First-principles data

N at the Σ13 (510)[001] STGB in fcc Cu, one solute atom per 0.98 nm² | RPBE (remark: only its sign in r2SCAN was checked against measurements) | Rice-Wang change in the work of separation per solute atom (negative if embrittling) (solute left where the cleavage finds it): -0.50 eV
C at the (20-21)[1-210] symmetric tilt grain boundary of hcp Ru, one solute atom per 0.72 nm² | GGA-PBEsol (remark: only its sign in r2SCAN was checked against measurements) | Rice-Wang change in the work of separation per solute atom (negative if embrittling) (solute left where the cleavage finds it): 0.09 eV
interstitial F at the Σ11 (113)[1-10] symmetric tilt grain boundary in fluorite CoSi2, one solute atom per 0.94 nm² | RPBE (remark: not checked against measurements; the fracture surfaces are metastable) | Rice-Wang change in the work of separation per solute atom (negative if embrittling) (solute left where the cleavage finds it): -1.99 eV
sigma-9 (114)[1-10] symmetric tilt grain boundary in bcc W containing Si, one solute atom per 0.85 nm² | RPBE (remark: only its sign in r2SCAN was checked against measurements) | Rice-Wang change in the work of separation per solute atom (negative if embrittling) (solute left where the cleavage finds it): -1.01 eV
Si at the coincidence interface of Mo(110) with TiN(001), one solute atom per 0.84 nm², matched at 12:10 surface cells, rotated by 26.2°, TiN strained by -1.9% and -4.1% | RPBE (remark: the same calculation in r2SCAN missed its lab check; an idealized interface, with no sites tried inside the TiN; the fracture surfaces are metastable) | Rice-Wang change in the work of separation per solute atom (negative if embrittling) (solute on the Mo fracture surface): -0.82 eV
manganese substituting for copper at the Σ5 (310)[001] symmetric tilt grain boundary in θ-CuAl2, one solute atom per 0.91 nm² | r²SCAN (remark: not checked against measurements) | Rice-Wang change in the work of separation per solute atom (negative if embrittling) (solute at its most stable site on either fracture surface): -0.15 eV | change in the work of separation per area (solute at its most stable site on either fracture surface): -0.03 J/m² | free-surface segregation energy from a substitutional site in bulk CuAl2 (negative if bound) (solute at its most stable site on either fracture surface): -0.09 eV
F at the Σ5 (001) twist grain boundary in bcc Mo, one solute atom per 0.99 nm² | RPBE (remark: only its sign in r2SCAN was checked against measurements) | Rice-Wang change in the work of separation per solute atom (negative if embrittling) (solute at its most stable site on either fracture surface): -3.40 eV
Si in place of Ni at the NiAl(110) / TaN(0001) (WC-type, Ta-terminated) coincidence interface, one solute atom per 1.51 nm², matched at 13:20 surface cells, rotated by 16.1°, TaN strained by 1.5% and -0.6% | GGA-PBEsol (remark: the same calculation in r2SCAN missed its lab check; an idealized interface, with no sites tried inside the TaN; the conductor would break within itself first) | Rice-Wang change in the work of separation per solute atom (negative if embrittling) (solute on the TaN fracture surface): 0.04 eV
Mn_Ni at the (011) twin boundary of MnP-type NiSi, one solute atom per 0.66 nm² | GGA-PBEsol (remark: not checked against measurements) | Rice-Wang change in the work of separation per solute atom (negative if embrittling) (solute at its most stable site on either fracture surface): 0.45 eV
Si at the coincidence interface of Cu(111) with bcc Ta(110), one solute atom per 0.78 nm², matched at 14:10 surface cells, rotated by 10.2°, Ta strained by 3.1% and -2.7% | r²SCAN (remark: this method missed its lab check; an idealized interface, with no sites tried inside the Ta; the conductor would break within itself first) | Rice-Wang change in the work of separation per solute atom (negative if embrittling) (solute on the Ta fracture surface): 0.00 eV | change in the work of separation per area (solute on the Ta fracture surface): 0.00 J/m²
fcc Rh symmetric tilt Σ5 (210)/[001] GB with S solute, one solute atom per 0.81 nm² | RPBE (remark: only its sign in r2SCAN was checked against measurements) | Rice-Wang change in the work of separation per solute atom (negative if embrittling) (solute at its most stable site on either fracture surface): -1.89 eV
interstitial O at the coincidence interface of Si-terminated CoSi2(111) with bcc Ta(110), one solute atom per 1.22 nm², matched at 5:8 surface cells, rotated by 24.7°, Ta strained by 0.5% and -1.5% | r²SCAN (remark: this method missed its lab check; an idealized interface, with no sites tried inside the Ta; the conductor would break within itself first) | Rice-Wang change in the work of separation per solute atom (negative if embrittling) (solute on the Ta fracture surface): -1.51 eV | change in the work of separation per area (solute on the Ta fracture surface): -0.20 J/m²
Mn at the coincidence interface of Cu(111) with N-terminated WC-type TaN(0001), one solute atom per 0.66 nm², matched at 4:3 surface cells, rotated by 30°, TaN strained by -0.6% and -0.6% | RPBE (remark: the same calculation in r2SCAN missed its lab check; an idealized interface, with no sites tried inside the TaN; the fracture surfaces are metastable) | Rice-Wang change in the work of separation per solute atom (negative if embrittling) (solute on the TaN fracture surface): -0.22 eV
H interstitial at the Σ3 (112)[1-10] symmetric tilt grain boundary in CsCl-type RuAl, one solute atom per 0.87 nm² | RPBE (remark: not checked against measurements) | Rice-Wang change in the work of separation per solute atom (negative if embrittling) (solute at its most stable site on either fracture surface): -0.68 eV
N at the coincidence interface of Mo(110) with N-terminated WC-type TaN(0001), one solute atom per 1.05 nm², matched at 15:14 surface cells, rotated by 0.4°, TaN strained by 1.4% and -0.7% | RPBE (remark: the same calculation in r2SCAN missed its lab check; an idealized interface, with no sites tried inside the TaN; the fracture surfaces are metastable) | Rice-Wang change in the work of separation per solute atom (negative if embrittling) (solute on the TaN fracture surface): 1.91 eV
substitutional Mo on the Al site at the Σ3 (112)[1-10] symmetric tilt grain boundary of CsCl-type RhAl, one solute atom per 0.87 nm² | GGA-PBEsol (remark: not checked against measurements) | Rice-Wang change in the work of separation per solute atom (negative if embrittling) (solute at its most stable site on either fracture surface): -0.65 eV
P segregant at the Ti-terminated Ru(0001)/TiN(111) coincidence interface, one solute atom per 1.01 nm², matched at 16:13 surface cells, rotated by 13.9°, TiN strained by 0.3% and 0.3% | RPBE (remark: the same calculation in r2SCAN missed its lab check; an idealized interface, with no sites tried inside the TiN; the conductor would break within itself first) | Rice-Wang change in the work of separation per solute atom (negative if embrittling) (solute on the Ru fracture surface): -1.18 eV
interstitial F at the Σ3 (112)[1-10] symmetric tilt grain boundary in L12 Al3Sc, one solute atom per 1.64 nm² | r²SCAN (remark: not checked against measurements; the host has moments that may be an artifact; the cut leaves faces that lie above the crystal's plain ones) | Rice-Wang change in the work of separation per solute atom (negative if embrittling) (solute at its most stable site on either fracture surface): -2.08 eV | change in the work of separation per area (solute at its most stable site on either fracture surface): -0.20 J/m² | free-surface segregation energy from an interstitial site in bulk Al3Sc (negative if bound) (solute at its most stable site on either fracture surface): -3.22 eV
S substituting for Ni at the coincidence interface of Pnma NiSi(010) with Ta-terminated WC-type TaN(0001), one solute atom per 1.42 nm², matched at 5:19 surface cells, rotated by 7.4°, TaN strained by 3.5% and -3% | r²SCAN (remark: this method missed its lab check; an idealized interface, with no sites tried inside the TaN; the host has moments that may be an artifact; the conductor would break within itself first) | Rice-Wang change in the work of separation per solute atom (negative if embrittling) (solute on the TaN fracture surface): -3.80 eV | change in the work of separation per area (solute on the TaN fracture surface): -0.43 J/m²
Ag segregant at the Σ11 (113)[1-10] STGB in fcc Ir, one solute atom per 0.86 nm² | r²SCAN (remark: only its sign was checked against measurements) | Rice-Wang change in the work of separation per solute atom (negative if embrittling) (solute left where the cleavage finds it): -1.35 eV | change in the work of separation per area (solute left where the cleavage finds it): -0.25 J/m²
Cl substituting for Ru at the coincidence interface of RuAl(110) with N-terminated TiN(111), one solute atom per 1.64 nm², matched at 13:21 surface cells, rotated by 11.3°, TiN strained by 1.7% and -1.2% | GGA-PBEsol (remark: the same calculation in r2SCAN missed its lab check; an idealized interface, with no sites tried inside the TiN) | Rice-Wang change in the work of separation per solute atom (negative if embrittling) (solute on the RuAl fracture surface): -2.47 eV
Cl at the coincidence interface of Rh(111) with N-terminated WC-type TaN(0001), one solute atom per 1.00 nm², matched at 16:13 surface cells, rotated by 13.9°, TaN strained by 1.5% and 1.5% | r²SCAN (remark: this method missed its lab check; an idealized interface, with no sites tried inside the TaN; the fracture surfaces are metastable; the host has moments that may be an artifact) | Rice-Wang change in the work of separation per solute atom (negative if embrittling) (solute on the TaN fracture surface): -4.83 eV | change in the work of separation per area (solute on the TaN fracture surface): -0.77 J/m²
substitutional Cu on the Ni site at the Σ3 (112)[1-10] symmetric tilt grain boundary of CsCl-type NiAl, one solute atom per 0.80 nm² | r²SCAN (remark: not checked against measurements) | Rice-Wang change in the work of separation per solute atom (negative if embrittling) (solute at its most stable site on either fracture surface): -0.31 eV | change in the work of separation per area (solute at its most stable site on either fracture surface): -0.06 J/m² | free-surface segregation energy from a substitutional site in bulk NiAl (negative if bound) (solute at its most stable site on either fracture surface): -0.46 eV
interstitial H at the coincidence interface of NiAl(110) with bcc Ta(110), one solute atom per 0.70 nm², matched at 2:3 surface cells, rotated by 0°, Ta strained by 0.1% and 0.1% | GGA-PBEsol (remark: the same calculation in r2SCAN missed its lab check; an idealized interface, with no sites tried inside the Ta; the conductor would break within itself first) | Rice-Wang change in the work of separation per solute atom (negative if embrittling) (solute on the NiAl fracture surface): -0.10 eV